Computed values

When the oxidation of the Si–Si bond in the silicon cluster model Si(SiH3)3-SiH3 by ClO⁻ in aqueous solution (1 M etchant, +3 explicit H2O, multi-step oxidation) is calculated with PBE0-D3(BJ)/SMD//B3LYP-D4 (remark: this method missed its lab check), the reactant-complex free energy at 25 °C, referenced to the free reactants is 44.5 kJ mol⁻¹, the ΔG (separated reactants → intermediate, bond uncleaved, T = 25 °C) is 44.5 kJ mol⁻¹, the Gibbs energy of the second transition state relative to the separated reactants (Si-O forms, Si-Si breaks and O-Cl breaks, 25 °C) is 49.7 kJ/mol and the ΔG(separated reactants → product complex) at 25 °C is -403.3 kJ mol⁻¹.